DFT results

YCo2P2 (#139) was studied in DFT (LDA), where its atomic orbital magnetic moment (most magnetic element) equals 0.027 μ_B, its VRH Poisson's ratio equals 0.232, its longitudinal acoustic velocity (polycrystalline average) equals 6.942 km/s, its transverse sound velocity v_t of the polycrystalline aggregate equals 4.102 km/s and its θ_D from the mean sound velocity equals 575.0 K. Within r2SCAN+rVV10, SbCr2AlO6 (#146) is found to have a formation energy of -2.2 eV per atom. Zr2Pt2GaAl (P-6m2) was studied in DFT (r2SCAN), where its unit-cell edge length a equals 4.476 Å, its c-axis lattice parameter equals 5.947 Å, its ρ_calc equals 10.77 g/cm3, its mean nearest-neighbour (NN) spacing equals 2.706 Å, its smallest first-neighbour distance of zirconium equals 2.949 Å and its maximum first-shell Zr–neighbour separation r_max equals 2.998 Å. lutetium tantalate (#36) was studied in DFT (r2SCAN), where its harmonic mean of the directional hole effective masses equals 1.836 m_0. Within WC, In2AlGaP2As2 (#1) (remark: doubtful: it includes the strain energy of another functional's geometry) is found to have a ΔE relative to the P2 configuration of 5.204 meV atom⁻¹. Within TPSSh, Y3Sc2InN6 (#25) is found to have a calculated energy band gap of 1.2 eV. Ir2NiCuAl4 (#38) was studied in DFT (PBEsol), where its bulk modulus B equals 195 GPa. NbCo4Ge3 (#139) was studied in PET-OMat-S (machine-learned potential) (remark: without LO-TO splitting), where its ω_max(Γ) equals 260 cm^-1. A15 Nb3Al (Pm-3n) (at 3 GPa) was studied in DFT (r2SCAN), where its density of electronic states g(E) within roughly 0.2 eV on either side of the Fermi level equals 1.457 states/eV per atom. zinc metasilicate (#161) was studied in hybrid DFT (HSE06), where its average electron effective mass equals 0.34 m_0. UAl3 (Pm-3m) (+1.5% uniaxial strain along [001]) was studied in TM (remark: not the ground state; doubtful), where its average electron speed at the Fermi level equals 2.521 10⁵ m/s. Within DFT (PBEsol), Ca3Ag2Al (#123) is found to have a density of electronic states g(E) within roughly 0.2 eV on either side of the Fermi level of 0.659 states/eV per atom. Cr4AlGa (P4/nmm) was studied in HSE12s, where its calculated energy band gap equals 0.0 eV. Within DFT (PBEsol), PbBiPO6 (P312) is found to have a mean atomic volume of 14 Å3/atom. Within hybrid DFT (HSE06), Sc2Sn (#129) is found to have a density of electronic states g(E) within roughly 0.2 eV on either side of the Fermi level of 0.287 states/eV per atom. Within PET-OMat-S (machine-learned potential), V5Al (C2/m) is found to have a mean atomic volume of 14 Å3/atom.